crystal, system, method, remark, result
"dehydrated a-SiO2 (strained, exposed Si sites, 1.4 free OH nm⁻²)", "O atom (in CO2; bonded to C, and to Si of the surface) of reacted CO2 (inserted into a surface Si-O bond), at a coverage of 0.69/nm²", PBEsol ΔSCF on r²SCAN+rVV10 geometries, "its lab check passed, but had no case like this; one small patch, and a learned potential made the glass; the surface is metastable, as it has a lower form; other products may be lower", "core-level O 1s binding energy (from the vacuum level of the adsorbate-free surface, calibrated to one measured line) 538.98 eV; core-level O 1s binding-energy shift (relative to the substrate's own line) 0.80 eV"
"hydroxylated monoclinic HfO2(-111), with 2.3 terminal OH and 2.3 bridging OH per nm²", "band of the torsion of OH bonded to Hf (mixed with the Hf-O stretch of OH bonded to Hf; 4 modes per cell) at the reacting site before the step O-H* + HfI4 → O-HfI3* + HI, 1.3 nm² cell", r²SCAN+rVV10, "such values missed their lab check in r2SCAN+rVV10; less sure, as it couples to atoms that were held", harmonic wavenumber of the band's lowest mode 528 cm-1; harmonic wavenumber of the band's highest mode 539 cm-1
InGaZnO4 quenched into the amorphous state at 270 K ps⁻¹, "O atom (bonded to 2 In and 1 Zn; 2.87 Å from the defect) at an O vacancy holding one H (charge +1; as H on metal; the missing O was bonded to 1 In, 1 Ga and 2 Zn; nearest metals Ga at 1.9 Å, Zn at 2.4 Å, Zn at 2.5 Å, In at 2.8 Å and Ga at 3.3 Å)", r2SCAN, "not checked against measurements; a learned potential made the glass; without the cell's charged background, about 0.2 eV higher per unit of positive charge; with the core hole its sign may differ", initial-state O 1s binding-energy shift (relative to its element's mean in the defect-free film) -0.46 eV; initial-state O 1s binding-energy shift (relative to the same atom without the defect) 0.34 eV
reaction MoOCl4(g) + 2 H2O(g) → Mo(s) + 3/2 O2(g) + 4 HCl(g), -, RPBE//rev-vdW-DF2, "this method missed its lab check, putting depositions too far uphill", electronic reaction energy 7.76 eV; reaction free energy with each gas at 1 bar (200 °C) 5.81 eV; reaction free energy with each gas at 1 bar (300 °C) 5.48 eV; reaction free energy with each gas at 1 bar (400 °C) 5.15 eV